Calculated properties

| compound | symmetry | system | method | remark | result |
|---|---|---|---|---|---|
| single F atom adsorbed on Ru(0001) | - | - | RPBE | not checked against measurements | E_ad, free-atom reference (negative for exothermic adsorption) -3.751 eV |
| clean (110)-oriented AlAs surface | - | reaction P (adatom) + As (top layer) → P (top layer) + As (adatom) (an adatom's exchange into the top layer), slab model with a 1.36 nm² lateral cell | HSE06-D3(BJ)//r2SCAN+rVV10 | not checked against measurements | reaction energy ΔE -0.07 eV; reaction energy to the product at the most stable site found -0.22 eV |
| reaction TiCpCl3* → Ti(cyclo[CCHCHCHCH])Cl3* + H* on Si-terminated C49-TiSi2(021) (axes a < c < b) | - | - | rev-vdW-DF2 | this method missed its lab check; further bonds break past the saddle | energy barrier for the surface reaction from the adsorbed initial state 0.85 eV; transition-state energy referenced to the vapor-phase reactant 0.36 eV |
| beta-SiC | - | potassium-on-silicon substitution (K_Si), charge state +1, 2 unpaired electrons, free-carrier scattering neglected, defect concentration 1 × 10²⁰ cm⁻³ | PBEsol (partly with r2SCAN force constants) + T-matrix and Boltzmann transport | the same calculation in r2SCAN missed its lab check on dopants that give free carriers; the defect's scattering is probably a little low; leaves out scattering by the defect's spin or reorientation | mean phonon-defect scattering rate at 2 THz (force-constant perturbation only) 1.7 ns⁻¹; mean phonon-defect scattering rate at 3 THz (force-constant perturbation only) 33 ns⁻¹; mean phonon-defect scattering rate at 4 THz (force-constant perturbation only) 160 ns⁻¹; mean phonon-defect scattering rate at 6 THz (force-constant perturbation only) 120 ns⁻¹; mean phonon-defect scattering rate at 8 THz (force-constant perturbation only) 140 ns⁻¹; mean phonon-defect scattering rate at 12 THz (force-constant perturbation only) 100 ns⁻¹ |
| hydrogenated a-SiCN containing 39 atom % H (Si36N22C28H54 supercell) | - | reaction Si-H + NH3 → Si-NH2 + H2 of one molecule with one Si-H bond, at one 1.49 Å bond picked as typical, with the attacked Si bonded to 1 H and 3 C, and the leaving H to 1 Si, with the molecule beside it, before it reacts | r2SCAN+rVV10 | the glass is a bond-switching model | leaving-group distance d(Si–H_lg) at the attacked Si 1.50 Å; Si–N distance (attacked atom to the molecule's N) 3.87 Å; separation between the incoming molecule's N and the transferred H 1.02 Å; distance between the leaving H and the transferred H 3.31 Å |
| GaEt3 adsorbed on bare Mo(110) | - | coverage 0.89 per nm², intact | rev-vdW-DF2 | the same calculation in r2SCAN+rVV10 missed its lab check; at best metastable, as a reacted form is lower in r2SCAN+rVV10 | binding energy to the surface (negative if bound) -2.08 eV |
| intermediate in the gas-phase formation of MoBr3Cl and Al(CH3)2Br from MoBr4 and Al(CH3)2Cl via ligand exchange | - | 2S + 1 = 3, old and new bonds coexisting | r2SCAN-D4//ωB97X-D3(BJ) | not checked against measurements | enthalpy relative to the separated reactants at 298 K -65.0 kJ/mol |
| clean (001) facet of m-HfO2 | - | etch step *HfCl2 + HCl(g) → *HfCl2-Cl + H (on 1 O) (HCl splitting its H-Cl bond; once the site has reacted with 2 HCl), periodic surface cell, 1.06 nm² in area | ωB97M-V//r2SCAN+rVV10 | not checked against measurements; the surface is metastable, as it has a lower form | energy of the product relative to the separated reactants -1.14 eV |
| isolated neutral Rb–Sn atom pair | - | lowest state found, impact parameter b = 0, vs. E_cm | scalar-relativistic CCSD(T) | not checked against measurements | classical turning point at 1000 eV 0.688 Å; classical turning point at 3000 eV 0.4827 Å |
| hydroxylated monoclinic ZrO2(-111), with 4.5 bridging OH per nm² | - | reaction [C2H5O]* + Ru(EtCp)2 → EtCp* + [C2H5O]Ru(EtCp) (Ru(EtCp)2 = bis(ethylcyclopentadienyl)ruthenium) at a full inhibitor layer of ethanol (bound by EtOH + OH* → C2H5O* + H2O; 4.5 per nm²), less one molecule per cell,, 1.33 nm² cell | optB88-vdW//r2SCAN+rVV10 | not checked against measurements; a higher saddle may lie on the way; from a constrained structure, not a true saddle; the constraint may raise the top | transition-state energy referenced to the reactants at infinite separation 2.74 eV; activation barrier from the adsorbed state 3.80 eV |
| clean TiN(100) | - | reaction AlMe3 → C3H8Al* + H* (by C-H scission, on the surface's metal atoms; AlMe3 = trimethylaluminium), 1.16 nm² periodic slab, gas held at 10 Pa | transition-state theory on optB88-vdW//r2SCAN+rVV10 | r2SCAN+rVV10 missed its lab check on sticking probabilities; assumes that the H is carried off | log10(net TOF / s⁻¹) at 150 °C, without competing reactions -8.0; log10(net TOF / s⁻¹) at 250 °C, without competing reactions -4.0; log10(net TOF / s⁻¹) at 350 °C, without competing reactions -1.9; log10(net TOF / s⁻¹) at 450 °C, without competing reactions -1.8 |
| OH-terminated amorphous Al2O3 (7.2 OH nm⁻²) | - | reaction Mo(CO)6 → Mo(CO)5* + CO at a full inhibitor layer of ethanol (bound by EtOH + OH* → C2H5O* + H2O; 5.4 per nm²), 1.11 nm² of surface per supercell | rev-vdW-DF2//r2SCAN+rVV10 | not checked against measurements; a surface atom is drawn up, over an unknown barrier; one patch of a glass that a learned potential made; the slab has a lower form | reaction energy to the adsorbed products, relative to the separated reactants 2.00 eV; reaction energy to the fully separated products, referenced to the separated reactants 2.06 eV |
| (0001) face of graphite | - | one impact of a neutral 56 eV Ar atom, perpendicular incidence, nominal impact point 0.1 Å from the midpoint of the top layer's widest interatomic gap, incidence axis 1.32 and 1.36 Å from C atoms in that layer, T_s = 0 K, depth zero at the host's topmost atom and increasing into the bulk | r2SCAN molecular dynamics | the total energy wasn't well conserved; one trajectory, not a mean | slab KE at t = 0.8 fs 0.00 eV; slab KE at t = 4.7 fs 0.00 eV; slab KE at t = 8.7 fs 0.05 eV; slab KE at t = 13 fs 1.23 eV; slab KE at t = 15 fs 3.29 eV; slab KE at t = 20 fs 11.84 eV |
| diamond-cubic Ge | Fd-3m | calcium substitutional (Ca_Ge) | HSE06 | an unsure finite-size correction; spin-orbit coupling matters here, and is left out; may be too deep; a charge may not be stable; this method missed its lab check | charge-state transition level (-/2-) referenced to the VBM 0.27 eV; charge-state transition level (-/2-) under the CBM 0.49 eV |
| amorphous RuO2 film on Ru(0001) bearing 3.8 OH/nm² (model of the native oxide on Ru) | - | reaction MoCl5 → MoCl4* + Cl* at a full inhibitor layer of (dimethylamino)trimethylsilane (bound by SiMe3(NMe2) + H* → SiC3H9* + C2H7N; 2.5 per nm²), less one molecule per cell,, 1.57 nm² of surface per supercell | r2SCAN+rVV10 | one patch of a glass that a learned potential made | net Bader charge of the reacting Ru atom at the TS 1.53 e; net Bader charge of the reacting Mo atom at the TS 2.26 e; net Bader charge of the reacting Cl atom at the TS -0.45 e |
| gas-phase reaction ZnMe(SH) → ZnMe + SH | - | - | CCSD(T)//PBE0-D3(BJ) | not checked against measurements | reaction enthalpy for bond cleavage at 298 K 368.5 kJ/mol |